Q: What does r2SCAN on r2SCAN+rVV10 geometries give for a freestanding ZrO2 membrane with (101) faces and 6 cation layers, derived from the tetragonal P42/nmc polymorph (indexed on a 3.6 × 3.6 × 5.2 Å cell, bare, doped with 2 Lu for Zr and 1 O vacancy per 45 Å² cell, dopants in the outermost cation layer) (remark: not checked against measurements)?
A: The solution energy of lutetium for host + bixbyite Lu2O3 → Lu-doped host + monoclinic ZrO2 is -0.383 eV per Lu and the change in E_vac(dopant side) − E_vac(far side) due to doping is -0.30 eV.

Task: estimate the one-shot HSE06 on r2SCAN+rVV10 orbitals and geometries result for an unsupported 6-cation-layer (100) slab cleaved from ferroelectric o-Hf0.5Zr0.5O2 (Pca21) (polar axis c, Hf and Zr in alternate planes, 1×2 cell, bare, doped with 2 Lu for Hf and 1 O vacancy per 51 Å² cell, dopants in the second cation layer at the face with the lower vacuum level before doping) (remark: not checked against measurements; the doped film is only metastable).
Answer: solution energy of lutetium for host + bixbyite Lu2O3 → Lu-doped host + monoclinic HfO2 0.383 eV per Lu